Simulation summary

Crystal & Symmetry & Case & Functional & Remark & Result \\
\hline
transition state for NH$_3$ + SiH(OSiH$_3$)$_3$ → H$_2$ + Si(NH$_2$)(OSiH$_3$)$_3$ in the gas phase & - & singlet path; second reactant: a molecular model of a hydride; surface modeled: silica & ωB97X-D3(BJ) & - & H-N distance (breaking bond) 1.13 Å; H-N Mayer bond order (breaking bond) 0.62; Si-H distance (breaking bond) 2.14 Å; Si-H Mayer bond order (breaking bond) 0.28; H-H distance (forming bond) 1.29 Å; H-H Mayer bond order (forming bond) 0.38 \\
an adlayer of N(CH3)3 on Al-terminated D023-ZrAl3(110) & - & 1.47 nm² cell & rev-vdW-DF2 & not checked against measurements & mean adsorption energy per adsorbate (negative if bound) (0.7 per nm²) -1.15 eV; mean adsorption energy per adsorbate (negative if bound) (1.4 per nm²) -1.09 eV; mean adsorption energy per adsorbate (negative if bound) (2.0 per nm²) -1.02 eV; mean adsorption energy per adsorbate (negative if bound) (2.7 per nm²) -0.95 eV \\
α-cristobalite SiO$_2$ (101) with silanol number α$_{OH}$ = 4.9 nm⁻² (single silanols) & - & O atom (in a molecule with no bond to the surface; bonded to H and C; accepting 2 H bonds from O, donating an H bond to O) of intact adsorbed EtOH, surface coverage 0.61 nm⁻² & r2SCAN ΔSCF on r2SCAN+rVV10 geometries & not checked against measurements & core-level O 1s binding-energy shift (relative to O bonded to H and C in gaseous EtOH) 0.15 eV; initial-state part of the O 1s shift (relative to O bonded to H and C in gaseous EtOH) 1.43 eV; final-state (screening) part of the O 1s shift (relative to O bonded to H and C in gaseous EtOH) -1.28 eV \\
Co + Lu system (two neutral atoms in free space) & - & lowest state found, referenced to the free atoms & scalar-relativistic MP2 & not checked against measurements & interaction energy (0.3 Å apart) 10475.9 eV; interaction energy (0.35 Å apart) 6936.3 eV; interaction energy (0.4 Å apart) 4670.0 eV \\
loss of Cl⁻ from gaseous AlOCl$_2$⁻ to give AlOCl & - & - & ωB97M-V//ωB97X-D3(BJ) & not checked against measurements & dissociation energy at 0 K 3.28 eV \\
bare Ru(0001) & - & reaction Ti(NMe2)4 → C8H23N4Ti* + H* (by C-H scission; Ti(NMe2)4 = tetrakis(dimethylamido)titanium) at a full inhibitor layer of acetic acid (bound by AcOH → C2H3O2* + ½ H2; 7.6 per nm²), 1.57 nm² cell, gas at 10 Pa & transition-state theory on optB88-vdW//r2SCAN+rVV10 & not checked against measurements; from a constrained structure, not a true saddle; the final products' energy is unknown; the inhibitors move aside, over an unknown barrier; with estimated vibrations & log10 of the net rate per site in s⁻¹, ignoring competing reactions (150 °C) -48.6; log10 of the net rate per site in s⁻¹, ignoring competing reactions (250 °C) -40.6; log10 of the net rate per site in s⁻¹, ignoring competing reactions (350 °C) -35.2 \\
AlPt & P2$_1$3, no. 198 & free-standing [110] nanowire (d = 1.2 nm), 54-atom Al$_{27}$Pt$_{27}$ repeat unit & r²SCAN & this method missed its lab check on elements' work functions & work function 4.66 eV \\
the aqueous oxidation of the Ge-Ge bond of Ge(GeH3)2F-GeH3 (a cluster model of germanium) by peracetic acid & - & 3 further explicit waters, etchant at 1 mol/L, one-step oxidation & r2SCAN-D4/SMD//B3LYP-D4 & this method missed its lab check; the change with temperature is unreliable; ωB97M-V's barriers for Ge and SiGe are far above those from measured etch rates & log10 of the Eyring rate per bond in s⁻¹ (80 °C, 1 mol/L of etchant) -0.1 \\
baddeleyite-type HfO$_2$ & - & substitutional C on the O site, 4-coordinate O site, mean O–Hf bond length 2.20 Å, spin-only moments 1 μB (charge +1) and 0 μB (charge 0), charge +1 in a higher-lying local minimum & HISS & one charge is never the lowest (negative U); such barriers missed their lab check, and real ones can be far lower & classical capture barrier from the configuration-coordinate curves (electron capture at charge +1) 0.77 eV; Marcus capture barrier (electron capture at charge +1) 0.65 eV \\
non-crystalline In–Ga–Zn oxide with [In]:[Ga]:[Zn] = 1:2:1 & - & O atom (bonded to 2 In and 1 Zn at 1.93 to 2.12 Å), pristine, quenched model 2 & LAK on r2SCAN geometries & such values missed their lab check; a learned potential made the glass & quadrupole coupling C_Q of ¹⁷O 4.02 MHz \\
amorphous In-Zn-O with In:Zn = 1:1 & - & In atom (bonded to 5 O; 3.66 Å from the defect) at an O vacancy holding one H (charge +1; as H on metal; the missing O was bonded to 1 In and 3 Zn; nearest metals Zn at 1.7 Å, In at 2.2 Å, Zn at 2.4 Å, Zn at 2.5 Å and In at 3.3 Å) & r²SCAN & such values missed their lab check, which had only other elements; a learned potential made the glass & quadrupole coupling C_Q of ¹¹⁵In -112 MHz; field-gradient asymmetry η 0.22 \\
Si + Mo system (two neutral atoms in free space) & - & collision: head-on, energy: CM frame, electronic state: lowest found & scalar-relativistic MP2 & not checked against measurements & distance of closest approach (at 3000 eV) 0.3488 Å \\
a-Al$_3$O$_3$N & - & one Ar atom, at one cell's bottleneck, in a ring of 7 Al, 2 N and 5 O atoms, centred 0.81 Å from the nearest atom of the undisturbed glass, closest contact Ar to Al 2.39 Å, at the transition state & r2SCAN+rVV10 & a learned potential made the glass; bonds of the glass change; a lower path may be missing & Bader charge of Ar -0.09 e; largest displacement of an atom of the glass 1.93 Å; strain energy of the glass 3.82 eV; strain energy that stays once the gas is removed 1.96 eV \\
dissociation of adsorbed MoO(OH)Cl$_2$ into adsorbed MoOCl$_2$ and OH on the Si-terminated Mo$_3$Si(110) surface & - & - & RPBE//rev-vdW-DF2 & - & activation barrier from the adsorbed reactant 0.34 eV \\
bare Cu(111) slab & - & butanethiol adsorbed, 0.88 nm² surface unit cell & r2SCAN+rVV10 & - & shortest distance from the molecule's S to the surface's Cu 2.34 Å; net Bader charge of the adsorbed molecule 0.05 e \\
Pt2Si & I4/mmm & Pt vacancy & r2SCAN + dilute-defect thermodynamics with r2SCAN vibrations & this method missed its lab check on diffusion in compounds & log10 of the equilibrium concentration per lattice site at 400 °C (stoichiometric crystal) -9.0; log10 of the equilibrium concentration per lattice site at 400 °C (0.2 at.% excess Pt) -12.4; log10 of the equilibrium concentration per lattice site at 400 °C (0.2 at.% excess Si) -3.0 \\
O on Se's site beside a vacancy of Se in the same plane in free-standing monolayer 2H-WSe2 & - & - & rev-vdW-DF2 & such values missed their lab check & transition level above valence band (0/-1) 1.46 eV; transition level below conduction band (0/-1) 0.14 eV; transition level relative to the vacuum level (0/-1) -3.85 eV \\
dissociation of adsorbed Si$_3$H$_8$ into adsorbed SiH$_3$SiH$_2$ and SiH$_3$ on the Si-terminated NbSi$_2$(10$\bar{1}$2) surface & - & - & RPBE//rev-vdW-DF2 & not checked against measurements & reaction energy (each species adsorbed separately) -0.93 eV \\
amorphous InGaZnO$_4$ surface with OH at an areal density of 6.9 nm⁻² & - & surface O atom (bonded to H and Ga, and to Si of the adsorbate; donating an H bond to O; 0.2 Å above the adsorbate-free surface's top heavy atom) beside intact adsorbed trisilylamine, surface coverage 0.86 nm⁻² & r2SCAN on r2SCAN+rVV10 geometries & one small patch, and a learned potential made the glass; the surface is metastable, as it has a lower form; at best metastable, as a reacted form is lower & Bader charge of O (ground state) -1.41 e; Bader charge of O (with the core hole, counting its charge) -1.04 e \\
B in place of one Al atom 4.2 Å below the Al/Ru-terminated RuAl(110) surface & - & - & BEEF-vdW on rescaled rev-vdW-DF2 geometries & the same calculation in rev-vdW-DF2 missed its lab check on pure metals & substitution energy (B taken from gaseous BH3 minus 3/2 H2, Al returned to solid Al) 1.21 eV \\
La$_4$Si$_4$I$_3$ & C2/m, no. 12 & r2SCAN-optimized geometry with lattice parameters b < c < a & HSE & without dispersion, so weakly bound layers or chains may lie too far apart & mean Fermi velocity 4.73 ×10⁵ m/s \\
ordered Hf$_{0.5}$Zr$_{0.5}$O$_2$ & Pc, no. 7 & substitutional Si on the Hf site next to H in an interstitial position, C1-symmetric defect in the -1 charge state, polar orthorhombic host with alternating hafnium and zirconium (001) planes & HSE06 at r2SCAN's lattice & - & bond length H-Si (at the defect) 1.404 Å \\
wurtzite GaN doped with 8.33% Y on the cation sites & - & (0001) film, -1% biaxial strain, Ga$_{44}$Y$_4$N$_{48}$ SQS cell, homogeneous polarization switching via the h-BN-like structure & r2SCAN+rVV10 & not checked against measurements & switching barrier 555.1 meV per formula unit; energy of the reversed state relative to the start, with the dopants left in place 0.4 meV per formula unit \\
CoSi & P2$_1$3, no. 198 & unsupported (100) film with a thickness of 0.22 nm, made, 4-atomic-layer slab, Co/Si termination on both sides, each cut 0.87 Å above the adjacent Co/Si layer & r²SCAN & the relaxation wasn't fully converged; magnetic here, unlike the bulk, perhaps spuriously; functionals differ widely on its moments & largest atomic magnetic moment 1.20 μB; lowest atomic magnetic moment (negative if opposed to the largest) -0.04 μB; net sum of the atomic magnetic moments (per 4-atom cell) 2.32 μB \\